With r2SCAN meta-GGA, we obtain for a Ce(Ga) center in cubic ordered Ga0.25Al0.75P (No. 215) (atomically ordered alloy) a Bader charge of the Ce atom in charge state +1 of 1.74 e and a Bader charge of the Ce atom in charge state 0 of 1.66 e.